First-principles data

- CoFFeO₄P (Cc): r²SCAN+U formation enthalpy -2.18 eV/atom
- Nb₄PdTa₃ (Pmmm): r²SCAN formation enthalpy -0.06 eV/atom
- C9H17NO2 (P-1): r²SCAN+rVV10 formation enthalpy -0.31 eV/atom
- Yb2RhRuO6 (C2/m): r²SCAN formation enthalpy -2.17 eV/atom
- IrMoNb₂ (P4/mmm): r²SCAN formation enthalpy -0.34 eV/atom
- Hf3Ni2Si4 (C2/m): r²SCAN formation enthalpy -0.80 eV/atom
- Sr2PtRuO6 (C2/m): r²SCAN formation enthalpy -1.84 eV/atom
- AsNaO₉W₂ (P2₁2₁2₁): r²SCAN formation enthalpy -2.06 eV/atom
- F₈Sb₂V (C2/c): r²SCAN+U formation enthalpy -2.57 eV/atom
- AgCa₄Pt₃ (Pmm2): r²SCAN formation enthalpy -0.81 eV/atom
- MoCuP2 (P63/mmc): r²SCAN formation enthalpy -0.34 eV/atom
- O₆PbTi₂Zn (C2/c): r²SCAN formation enthalpy -2.54 eV/atom
- Cs2PbBr6 (Fm-3m): r²SCAN+rVV10 formation enthalpy -1.32 eV/atom
- AsBiPd₄ (C2/c): r²SCAN formation enthalpy -0.28 eV/atom
- CaTiIr2Al (I-4m2): r²SCAN formation enthalpy -0.84 eV/atom
- Ag2ZnAl (Imm2): r²SCAN formation enthalpy -0.02 eV/atom